β-Ga2O3 [C2/m], Zn on Ga's site next to interstitial Li, charge +1, spin 1/2, on the Ga site with 4 O at a mean 1.84 Å, about C1 symmetry, nucleus: O with 2 Ga at 1.90 to 2.01 Å and 1 Zn at 1.92 Å, with the most spin by HSE06 -> ¹⁷O principal hyperfine coupling constant (smallest in magnitude) 18.9 MHz, ¹⁷O principal hyperfine coupling constant (middle by magnitude) 19.4 MHz, largest-magnitude principal value of the ¹⁷O hyperfine tensor -279 MHz, core-polarisation term of the isotropic ¹⁷O HFCC 85.5 MHz
Si3H8* dissociation to SiH3SiHSiH3* + H* on the (111) face of Si-terminated CoSi2 carrying 3.4 acetylacetonate per nm², 1.49 nm² cell, acac: acetylacetonate by harmonic transition-state theory on RPBE//rev-vdW-DF2 (remark: the layer has a lower arrangement that the search missed; the barrier may be too high, as the path starts above the reactants' lowest state; the surface itself rearranges; the layer rearranges into a higher form than its reference, and a lower one may exist; the barrier may be too low, as DFT didn't follow the whole path; the reactant is unbound in this method, so this means little) -> decadic logarithm of the forward rate coefficient in s⁻¹ at 200 °C -12.3, decadic logarithm of the forward rate coefficient in s⁻¹ at 300 °C -8.2, decadic logarithm of the forward rate coefficient in s⁻¹ at 400 °C -5.3
IGZO [P2/m, #10], W–Li defect pair (W_In–Li_Zn), Ga and Zn ordered in rows, charge 0, spin 1, on the In site with 6 O at a mean 2.19 Å, about C1 symmetry, nucleus: In with 6 O at 2.14 to 2.23 Å, 3.33 Å from the atom with the most spin, mean of 2 alike by HSE06 (remark: sensitive to the k-mesh; the isotropic part lacks core polarization) -> Fermi contact hyperfine parameter a of ¹¹⁵In 228 MHz, ¹¹⁵In dipolar hyperfine coupling T (A∥ = A_iso + 2T) 2.55 MHz
diffusion of the pair of substitutional As and a vacancy on Si sites along the (211) twin boundary in C11b WSi2 by PBEsol (remark: not checked against measurements) -> ΔEm ([1-20]) 1.71 eV, ΔEm ([21-5]) 1.71 eV, migration barrier along the easiest direction, referenced to bulk 0.71 eV
α-Al2O3 (0001) (hydroxylated, bridging OH: 15.3 nm⁻²), C atom (in a molecule with no bond to the surface; bonded to 3 H and C; one of 6 alike) of intact adsorbed 2,2,6,6-tetramethyl-3,5-heptanedione (enol), θ = 0.73 nm⁻² by r2SCAN ΔSCF on r2SCAN+rVV10 geometries (remark: not checked against measurements) -> core-level C 1s binding-energy shift (relative to C bonded to 3 H and C in gaseous Hthd, a mean over 6 such atoms) -0.65 eV, initial-state part of the C 1s shift (relative to C bonded to 3 H and C in gaseous Hthd, a mean over 6 such atoms) 0.21 eV, final-state (screening) part of the C 1s shift (relative to C bonded to 3 H and C in gaseous Hthd, a mean over 6 such atoms) -0.86 eV
tetragonal (P42/nmc) Hf0.5Zr0.5O2 with Ba on 3.12% of the cation sites and Ta on 6.25% of the cation sites, stress-free, one quasi-random Zr15Hf14Ta2BaO64 cell by r2SCAN (remark: not checked against measurements; the tetragonal cell is distorted, and is tetragonal only on average) -> smallest of the three pseudocubic lattice parameters 5.101 Å, intermediate axis length of the pseudocubic unit cell 5.114 Å, long-axis lattice parameter of the pseudocubic cell 5.309 Å
monoclinic hafnium oxide, P dopant on an O site (P_O), 3-fold O site, q = -1, P relaxed off-site, 1e20 cm⁻³ defects, no phonon-carrier scattering, isotropic average by HSE06 (partly with r2SCAN force constants) + T-matrix and Boltzmann transport (remark: the same calculation in r2SCAN missed its lab check on dopants that give free carriers; the defect's scattering is probably a little low; the host's anharmonic force constants fit less well than usual) -> relative decrease in lattice thermal conductivity κL at room temperature 23 %, additional thermal resistivity at room temperature 23 m K/kW
bare Al(111), surface Al atom (bonded to 2 Al, and to 2 F and N of the adsorbate; 1.4 Å above the adsorbate-free surface's top heavy atom) beside reacted NF3 (split into N (on Al) and 3 × F (on Al)), coverage 0.91 per nm² by r2SCAN+rVV10 (remark: other products may be lower) -> smallest bonded Al–Al distance 2.75 Å, maximum bond distance r_max(Al–Al) 2.86 Å, shortest Al–F_ads bond distance 1.65 Å, longest surface–adsorbate Al–F bond 1.85 Å, bond length between surface Al and adsorbate N 1.87 Å
non-crystalline SiBCN with 8 atom % H (represented by Si28B24N54C8H10), one Xe atom by PBE0-D3(BJ) on r2SCAN+rVV10 geometries (remark: not checked against measurements; the glass is a bond-switching model; in some cells counted from a lower form of the glass) -> binding energy at the deepest site in the host (free gas as zero, negative if bound, median across 5 cells) -0.34 eV
monoclinic zirconia [P2_1/c, #14], vacancy–La defect pair (V_O–La_Zr), charge -2, spin 1/2, on the O site with 3 Zr at a mean 2.09 Å, about C1 symmetry, nucleus: O with 4 Zr at 2.15 to 2.25 Å, 2.2 Å from the atom with the most spin by HSE06 -> ¹⁷O principal hyperfine coupling constant (smallest in magnitude) 3.71 MHz, ¹⁷O principal hyperfine coupling constant (middle by magnitude) 5.71 MHz, largest-magnitude principal value of the ¹⁷O hyperfine tensor -9.46 MHz, core-polarisation term of the isotropic ¹⁷O HFCC 2.08 MHz
the reaction Rh(Me-amd)(CO)2* → Rh(Me-amd)(CO)* + CO* on Rh(111) precovered with 7.6 CO per nm², 1.57 nm² cell, Me-amd: N,N'-dimethylacetamidinate by rev-vdW-DF2 -> Rh-C bond length in the transition state (breaking bond) 2.58 Å, absolute value of the transition-state imaginary frequency, frozen slab 57 1/cm, Bader charge on the adsorbate in the transition state (net) 0.12 e, E_ZPE(TS) − E_ZPE(IS) -0.02 eV
Q³ α-cristobalite SiO2(101) surface (4.9 SiOH nm⁻²), band of the bend of OH bonded to Si (mixed with the Si-O stretch of OH bonded to Si; motion of the slab's own bonds; the 3rd highest in wavenumber of 3 such; one mode per cell) at the reacting site after the step O-Ru(C5H5)(CO)2* + H2O → O-Ru(OH)(CO)2* + CpH (earlier: RuCpEt(CO)2 binds at O-H and loses Et as C2H6), cell area 1.6 nm² by r2SCAN+rVV10 (remark: not checked against measurements; the product may have lower forms) -> per-cell infrared absorption intensity for light polarized normal to the surface 2.5 km/mol
H interstitial in amorphous In-Sn-Zn-O (In:Sn:Zn = 3:1:2), sample-averaged value by HSE06 (relaxed in HSE06) + transition-state theory with r2SCAN prefactors (remark: a learned potential made the glass; the activation energy is too high, to judge by measurements on In-Ga-Zn oxides) -> log10 of the defect diffusion coefficient in cm²/s for charge state +1 at 100 °C -16.6, log10 of the defect diffusion coefficient in cm²/s for charge state +1 at 200 °C -13.5, log10 of the defect diffusion coefficient in cm²/s for charge state +1 at 300 °C -11.5, log10 of the defect diffusion coefficient in cm²/s for charge state +1 at 400 °C -10.1
amorphous phase of In-Ga-Zn-O with 1:2:1 cation stoichiometry, O atom (bonded to 1 In and 2 Ga; 3.62 Å from the defect) at an O vacancy (charge 0; the missing O was bonded to 1 In, 1 Ga and 1 Zn; nearest metals Ga at 1.7 Å, Zn at 1.7 Å, In at 2.9 Å, Ga at 3.1 Å and Ga at 3.2 Å) by r2SCAN (remark: such values missed their lab check; a learned potential made the glass; includes a lasting rearrangement of the glass) -> ¹⁷O quadrupolar coupling constant C_Q 5.06 MHz, electric-field-gradient (EFG) asymmetry η 0.74
gaseous InCl2(NEtMe), name: dichloro(ethylmethylamido)indium by G0W0@ωB97X-D3(BJ)//ωB97X-D3(BJ) -> binding energy of the occupied level numbered 1 from the HOMO, degenerate sets counted once 8.8 eV
ordered Hf0.5Zr0.5O2 [Pc, #7], W–Al defect pair (W_Hf–Al_Hf), ordered alloy, lowest-energy configuration for each charge state by r2SCAN (remark: the supercell may bias an open shell's anisotropy; not checked against measurements) -> strain derivative of the defect formation energy, dE_f/dε, for biaxial tension in the (001) plane, q = -1, EF at the VBM 81 meV/%, linear coefficient of E_f(ε) for uniaxial stress in the [100] direction, ε > 0 in tension, charge state -1, εF at the VBM 19 meV/%